Simulation summary

NaAgC2 (sodium silver carbide) [P4/mmm] | DFT (r2SCAN) | bulk elastic modulus 42 GPa
Ra4TeSH4 [Cmmm] | PET-MAD-S 1.6 (machine-learned potential) | highest Γ-point phonon frequency of the simulation cell 804.7 cm-1 | E_mix (ref. Ra2TeH2 and Ra2SH2, both I4/mmm) 31.09 meV atom⁻¹